Relaxed structures from a DFT study of Mg in place of Hf at the 180° domain wall on (010) in polar orthorhombic (Pca21) HfO2

They can include metastable forms and reference structures, such as a clean host or a free molecule. Learned potentials proposed many of the starting structures, and made any amorphous part.

The defect with the wall at one place (Hf71MgO144, charge -2), relaxed in r2SCAN+rVV10:
216
Lattice="5.0433 5.2312 0 -5.0433 5.2312 0 -0.0006 0.0002 45.3435" pbc="T T T"
O -1.33 1.562 0.014
O 1.217 3.763 0.032
O -1.31 4.094 -0.003
O 3.734 4.094 -0.003
O -3.846 6.295 -0.001
O 1.198 6.295 -0.001
O -1.33 6.793 0.014
O 1.217 8.994 0.032
Hf 0.03 2.515 1.222
Hf -2.504 5.316 1.216
Hf 2.539 5.316 1.216
Hf 0.03 7.747 1.222
O 1.749 1.871 2.246
O -0.768 5.937 2.239
O 4.276 5.937 2.239
O 1.749 7.102 2.246
O -0.837 3.358 2.83
O -3.355 4.452 2.83
O 1.688 4.452 2.83
O -0.837 8.589 2.83
Hf -2.56 2.745 3.895
Hf 2.484 2.745 3.895
Hf -0.039 5.064 3.889
Hf -0.039 10.295 3.889
O -1.272 1.4 4.871
O -3.793 6.402 4.871
O 1.25 6.403 4.871
O -1.272 6.631 4.871
O 1.237 3.799 5.24
O -1.284 4.003 5.239
O 3.76 4.003 5.239
O 1.237 9.03 5.24
Hf -0.011 2.426 6.245
Hf -2.534 5.37 6.247
Hf 2.509 5.37 6.247
Hf -0.012 7.657 6.245
O 1.814 1.9 7.213
O -0.707 5.893 7.212
O 4.337 5.893 7.212
O 1.814 7.131 7.213
O -0.722 3.287 7.916
O -3.242 4.501 7.917
O 1.801 4.501 7.917
O -0.722 8.519 7.916
Hf -2.536 2.749 8.935
Hf 2.508 2.749 8.935
Hf -0.015 5.034 8.933
Hf -0.015 10.266 8.932
O -1.256 1.367 9.871
O -3.776 6.411 9.871
O 1.267 6.411 9.871
O -1.256 6.598 9.871
O 1.242 3.802 10.269
O -1.279 3.975 10.269
O 3.765 3.975 10.269
O 1.242 9.033 10.269
Hf -0.002 2.407 11.275
Hf -2.525 5.364 11.277
Hf 2.519 5.364 11.277
Hf -0.002 7.639 11.275
O -0.688 5.875 12.219
O 4.357 5.874 12.219
O -3.21 7.125 12.219
O 1.833 7.125 12.219
O -0.709 3.274 12.932
O -3.228 4.49 12.934
O 1.814 4.489 12.932
O -0.707 8.505 12.933
Hf -2.528 2.737 13.967
Hf 2.517 2.736 13.967
Hf -0.007 5.022 13.964
Hf -0.005 10.254 13.967
O -1.241 1.357 14.881
O -3.76 6.399 14.883
O 1.282 6.397 14.881
O -1.24 6.586 14.884
O 1.242 3.789 15.281
O -1.278 3.963 15.282
O 3.764 3.963 15.28
O 1.242 9.021 15.284
Hf 0.003 2.398 16.309
Hf -2.513 5.352 16.314
Hf 2.523 5.35 16.309
Hf 0.005 7.623 16.311
O -0.678 5.858 17.238
O 4.358 5.863 17.228
O -3.212 7.111 17.236
O 1.839 7.113 17.234
O -0.716 3.269 17.948
O -3.232 4.474 17.948
O 1.805 4.472 17.942
O -0.719 8.501 17.938
Hf -2.524 2.717 19
Hf 2.507 2.722 19.001
Hf 0.001 5.005 19.017
Hf -0.008 10.247 18.985
O -1.232 1.348 19.895
O -3.768 6.381 19.909
O 1.3 6.377 19.916
O -1.238 6.579 19.893
O 1.234 3.757 20.294
O -1.286 3.944 20.318
O 3.758 3.963 20.28
O 1.231 8.997 20.289
Hf -2.544 5.322 21.337
Hf -0.02 7.637 21.333
Hf -0.005 2.364 21.379
Hf 2.561 5.346 21.362
O -0.75 5.864 22.263
O 4.269 5.912 22.317
O 1.734 7.049 22.34
O -3.255 7.066 22.303
O -3.179 4.42 22.931
O 1.744 4.461 22.93
O -0.797 8.434 22.919
O -0.686 3.243 23.025
Mg 0.117 10.204 23.876
Hf -2.486 2.703 23.996
Hf 2.521 2.724 23.995
Hf 0.04 5.132 23.959
O 3.755 4.192 25.142
O 1.173 6.42 25.118
O 1.16 1.265 25.209
O 1.235 3.783 25.203
O -1.289 4.201 25.193
O -1.335 6.708 25.203
O 1.285 8.948 25.232
O -1.457 1.583 25.434
Hf -2.694 5.225 26.307
Hf 2.465 5.214 26.322
Hf -0.139 8.025 26.322
Hf -0.104 2.765 26.372
O 3.203 3.413 27.428
O -4.392 4.593 27.427
O 0.705 4.588 27.428
O -1.806 3.449 27.495
O -1.857 6.046 28.023
O 0.68 7.19 28.02
O 0.673 1.953 28.075
O 3.187 6.014 28.088
Hf -0.09 0.216 29.036
Hf 2.44 2.533 29.021
Hf -0.102 5.442 28.987
Hf 2.436 7.756 29.012
O 1.189 3.877 30.079
O -1.326 4.101 30.099
O 3.712 4.088 30.083
O 1.188 9.11 30.077
O 1.122 6.484 30.442
O -1.393 6.715 30.445
O 1.137 1.262 30.463
O -1.388 1.48 30.469
Hf -0.091 2.837 31.379
Hf -2.613 5.132 31.378
Hf 2.421 5.135 31.37
Hf -0.092 8.058 31.374
O -1.901 3.38 32.434
O 3.142 3.377 32.426
O 0.626 4.579 32.432
O 0.622 9.808 32.427
O 0.594 1.982 33.134
O -1.921 5.973 33.129
O 3.115 5.968 33.132
O 0.597 7.211 33.129
Hf -0.1 0.218 34.062
Hf -0.098 5.451 34.068
Hf -2.619 7.731 34.061
Hf 2.424 7.727 34.064
O 1.183 3.881 35.092
O -1.337 4.061 35.092
O 3.705 4.06 35.091
O 1.182 9.112 35.09
O 1.147 1.257 35.484
O -1.375 1.451 35.486
O 1.147 6.489 35.486
O -1.376 6.684 35.484
Hf -0.087 2.823 36.411
Hf -2.611 5.113 36.408
Hf 2.434 5.112 36.409
Hf -0.087 8.055 36.411
O -1.899 3.362 37.444
O 3.145 3.363 37.445
O 0.625 4.567 37.446
O 0.625 9.798 37.445
O 0.599 1.967 38.145
O -1.921 5.959 38.145
O 3.122 5.959 38.145
O 0.599 7.198 38.145
Hf -0.098 0.202 39.098
Hf -0.098 5.433 39.098
Hf -2.618 7.72 39.096
Hf 2.425 7.72 39.096
O 1.181 3.855 40.122
O -1.34 4.06 40.121
O 3.704 4.06 40.121
O 1.18 9.086 40.122
O 1.156 1.224 40.489
O -1.367 1.46 40.488
O 1.156 6.455 40.489
O -1.367 6.691 40.488
Hf -2.593 5.114 41.45
Hf 2.45 5.114 41.45
Hf -0.071 2.794 41.456
Hf -0.071 8.025 41.456
O -1.785 3.416 42.538
O 3.258 3.416 42.538
O -4.303 4.491 42.537
O 0.74 4.491 42.537
O 0.65 1.92 43.118
O -1.867 5.99 43.11
O 3.176 5.99 43.11
O 0.65 7.151 43.118
Hf 2.382 2.542 44.127
Hf -0.153 5.343 44.119
Hf 4.89 5.343 44.119
Hf 2.382 7.774 44.127

The defect with the wall at one place (Hf71MgO144, charge -2), relaxed in r2SCAN+rVV10:
216
Lattice="5.0433 5.2312 0 -5.0433 5.2312 0 -0.0006 0.0002 45.3435" pbc="T T T"
O -1.328 1.56 0.007
O 1.232 3.759 0.024
O -1.291 4.093 0.017
O 3.753 4.093 0.017
O -3.848 6.292 0.003
O 1.195 6.292 0.003
O -1.328 6.791 0.007
O 1.232 8.99 0.024
Hf 0.026 2.524 1.213
Hf -2.499 5.323 1.212
Hf 2.545 5.323 1.212
Hf 0.025 7.755 1.213
O 1.751 1.888 2.243
O -0.77 5.955 2.242
O 4.273 5.955 2.242
O 1.751 7.119 2.243
O -0.832 3.37 2.834
O -3.353 4.472 2.834
O 1.691 4.472 2.834
O -0.832 8.602 2.834
Hf -2.562 2.762 3.888
Hf 2.481 2.762 3.888
Hf -0.041 5.08 3.887
Hf -0.041 10.311 3.887
O -1.28 1.418 4.874
O -3.802 6.423 4.874
O 1.242 6.423 4.874
O -1.28 6.649 4.874
O 1.235 3.818 5.243
O -1.287 4.023 5.242
O 3.757 4.023 5.242
O 1.235 9.049 5.243
Hf -0.021 2.449 6.243
Hf -2.542 5.391 6.244
Hf 2.501 5.391 6.244
Hf -0.021 7.68 6.243
O 1.803 1.921 7.216
O -0.719 5.918 7.216
O 4.324 5.918 7.216
O 1.803 7.152 7.216
O -0.733 3.31 7.92
O -3.254 4.527 7.92
O 1.789 4.527 7.92
O -0.733 8.541 7.92
Hf -2.551 2.776 8.932
Hf 2.492 2.776 8.932
Hf -0.029 5.061 8.932
Hf -0.029 10.292 8.931
O -1.275 1.395 9.877
O -3.796 6.441 9.876
O 1.247 6.441 9.877
O -1.275 6.626 9.877
O 1.227 3.83 10.274
O -1.294 4.005 10.274
O 3.749 4.005 10.274
O 1.227 9.061 10.274
Hf -0.023 2.439 11.276
Hf -2.545 5.395 11.276
Hf 2.499 5.395 11.276
Hf -0.023 7.671 11.276
O 1.811 1.925 12.225
O -0.711 5.909 12.225
O 4.333 5.908 12.225
O 1.81 7.156 12.225
O -0.732 3.307 12.939
O -3.252 4.527 12.94
O 1.791 4.526 12.939
O -0.73 8.537 12.94
Hf -2.556 2.775 13.968
Hf 2.489 2.773 13.967
Hf -0.034 5.057 13.966
Hf -0.033 10.289 13.969
O -1.273 1.393 14.887
O -3.793 6.439 14.89
O 1.249 6.438 14.887
O -1.273 6.622 14.891
O 1.215 3.829 15.289
O -1.307 4.002 15.29
O 3.736 4.001 15.289
O 1.215 9.061 15.292
Hf -0.03 2.439 16.312
Hf -2.546 5.394 16.315
Hf 2.492 5.393 16.308
Hf -0.028 7.664 16.312
O 1.804 1.926 17.239
O -0.711 5.901 17.244
O 4.33 5.901 17.23
O 1.81 7.159 17.237
O -0.748 3.309 17.959
O -3.268 4.522 17.96
O 1.773 4.522 17.953
O -0.748 8.538 17.952
Hf -2.574 2.772 19.003
Hf 2.464 2.775 19.004
Hf -0.041 5.052 19.02
Hf -0.053 10.287 18.99
O -1.289 1.382 19.88
O -3.819 6.443 19.898
O 1.243 6.444 19.908
O -1.291 6.617 19.899
O 1.196 3.828 20.311
O -1.327 3.98 20.326
O 3.715 3.996 20.296
O 1.191 9.069 20.317
Hf -2.574 5.389 21.331
Hf -0.064 7.684 21.342
Hf -0.046 2.394 21.353
Hf 2.517 5.408 21.357
O 1.806 1.935 22.244
O -0.723 5.889 22.234
O 4.288 5.923 22.253
O 1.764 7.158 22.273
O -0.716 3.28 23.026
O -3.164 4.531 22.99
O 1.745 4.542 22.992
O -0.785 8.508 22.972
Mg 0.037 10.248 23.906
Hf -2.589 2.801 23.986
Hf 2.476 2.811 23.98
Hf -0.076 5.062 23.968
O -1.335 6.61 24.945
O 1.176 1.259 24.966
O 1.165 6.453 24.958
O -1.401 1.475 25.063
O 1.184 3.85 25.335
O -1.31 4.064 25.343
O 3.698 3.983 25.386
O 1.233 9.029 25.372
Hf -2.647 5.399 26.237
Hf 2.479 5.391 26.246
Hf -0.074 2.454 26.255
Hf -0.089 7.716 26.258
O 1.519 1.755 27.482
O -1.014 6.096 27.454
O 4.047 6.091 27.5
O 1.507 6.977 27.489
O -0.75 3.408 27.929
O 1.781 4.443 27.922
O -3.274 4.453 27.932
O -0.733 8.623 27.961
Hf -2.42 2.703 28.881
Hf -4.934 5.154 28.902
Hf 0.112 5.165 28.858
Hf -2.419 7.932 28.892
O 1.329 3.66 30.193
O -1.188 4.22 30.188
O 3.847 4.214 30.204
O 1.332 8.887 30.198
O -1.421 1.539 30.295
O -3.937 6.337 30.293
O 1.098 6.332 30.284
O -1.422 6.77 30.299
Hf -0.075 2.727 31.357
Hf -2.588 5.148 31.358
Hf 2.441 5.153 31.359
Hf -0.075 7.953 31.361
O -1.786 3.376 32.456
O -4.306 4.498 32.457
O 0.733 4.498 32.457
O -1.786 8.606 32.462
O 0.722 1.889 33.055
O -1.796 5.984 33.056
O 3.245 5.984 33.056
O 0.727 7.117 33.053
Hf -0.044 0.158 34.031
Hf -0.043 5.39 34.035
Hf -2.566 7.712 34.033
Hf 2.48 7.713 34.033
O 1.227 3.823 35.095
O -1.294 4.047 35.094
O 3.75 4.048 35.096
O 1.228 9.053 35.094
O -1.344 1.434 35.458
O -3.866 6.436 35.457
O 1.179 6.437 35.457
O -1.343 6.664 35.458
Hf -0.053 2.782 36.398
Hf -2.575 5.086 36.398
Hf 2.469 5.086 36.398
Hf -0.053 8.014 36.398
O -1.852 3.338 37.446
O 3.191 3.338 37.446
O 0.67 4.53 37.446
O 0.67 9.761 37.447
O 0.641 1.93 38.132
O -1.881 5.936 38.132
O 3.163 5.936 38.132
O 0.641 7.162 38.132
Hf -0.069 0.171 39.084
Hf -0.069 5.402 39.084
Hf -2.59 7.695 39.084
Hf 2.453 7.695 39.084
O 1.209 3.825 40.122
O -1.313 4.039 40.122
O 3.731 4.04 40.122
O 1.209 9.056 40.122
O -1.345 1.439 40.482
O -3.867 6.426 40.483
O 1.176 6.426 40.482
O -1.345 6.67 40.482
Hf -0.049 2.771 41.445
Hf -2.571 5.092 41.444
Hf 2.472 5.092 41.444
Hf -0.049 8.002 41.445
O -1.753 3.401 42.544
O -4.274 4.461 42.544
O 0.77 4.461 42.543
O -1.753 8.633 42.544
O 0.668 1.89 43.109
O -1.853 5.973 43.108
O 3.19 5.973 43.108
O 0.668 7.121 43.109
Hf 2.384 2.531 44.114
Hf -0.14 5.327 44.113
Hf 4.903 5.327 44.113
Hf 2.384 7.762 44.114
